DFT results

We ran LAK on r2SCAN geometries on an O atom (neighbours Ga at 1.85 Å (which has 4 O), Ga at 1.88 Å (5 O), In at 2.27 Å (4 O); 2.61 Å from the defect) at an O vacancy (charge +1; the missing O was bonded to 2 In, 1 Ga and 1 Zn; nearest metals In at 2.0 Å, Zn at 2.2 Å, Ga at 2.3 Å, In at 2.8 Å and Zn at 3.2 Å) in amorphous InGaZnO4 (remark: not checked against measurements; a learned potential made the glass; it may ionize in a larger cell; this form is never the stable one in HSE06) and found that its ¹⁷O a_iso is -78.8 MHz, its principal ¹⁷O hyperfine coupling constant of smallest magnitude is -72.8 MHz, its principal ¹⁷O hyperfine coupling constant of intermediate magnitude is -73.0 MHz and its largest-magnitude ¹⁷O A-tensor principal component is -90.6 MHz.